In$_5$P$_2$As$_2$Sb in Cm, #8 (ε = +1.6% along [100], all other strain components zero) was studied in r²SCAN, where its lowest zone-centre optic mode frequency (negative when imaginary) equals 43.54 cm⁻¹. Ag$_2$Al$_2$Se$_3$S in C2, #5 was studied in r²SCAN, where its E$_{form}$ equals -0.8 eV atom⁻¹. NaYSe$_2$ in P-3m1, #164 was studied in PBEsol, where its V/N equals 25 Å3/atom. Within r²SCAN, Ta2Nb4Mo5W in I4/mmm is found to have a V/N of 17 Å3/atom.